DFT results

- BaSr3Ti2Ge2O12 [P4/mmm]: r2SCAN+rVV10 density 5.95 g/cm³, energy above competing phases 34 meV/atom, cohesive energy 6.00 eV/atom
- tetragonal MgGeP2 [I-42d, tetragonal], (116) surface: DFT (r2SCAN) (remark: may be polar) surface energy 0.89 J/m²
- rhombohedral MgIn2O4 [R3m, rhombohedral]: DFT (r2SCAN) energy of formation -2.07 eV per atom
- GdYAl2O6 [Pmn21], temperature: 300: DFT (r2SCAN) share of the heat-carrying phonons' scattering that is by four-phonon collisions at 300 K by the Boltzmann equation in r2SCAN 3.4 %, free path beyond which half of the heat is carried at 300 K by the Boltzmann equation in r2SCAN 84.9 nm